First-principles data

* Ti$_4$CoZn$_3$ (P4/mmm), (110) surface, t$_{film}$ = 6.4 Å: hybrid DFT (HSE06) (remark: doubtful) work function 4.01 eV
* Co$_3$AuSn$_2$ (P-3m1), (10-10) surface, t$_{film}$ = 7.5 Å: DFT-LDA work function 4.60 eV
* ZrTiPd$_2$, film with its surfaces parallel to the (110) planes, with a thickness of about 13 Å, orientation given in the ordered crystal's own axes: vdW-DF-cx work function 3.49 eV
* PtAg5 (P-62m), (10-10) surface, 4.3 Å film: r2SCAN+SOC work function 4.38 eV
* Sc$_3$Rh$_2$Al (P4/mmm), (101) surface, t$_{film}$ = 12.3 Å: hybrid DFT (HSE06) work function 3.46 eV
* HfZrSn2S8, (100) film, about 12 Å thick, with Te for the outermost S: optB88-vdW work function 5.27 eV
* AuAgCuIn3 (C2/m), (110) surface, 14.1 Å film: DFT (PBEsol) work function 4.31 eV
* Ir3Co4Pt (P4mm), (110) surface, 9.3 Å film: hybrid DFT (HSE06) work function 4.87 eV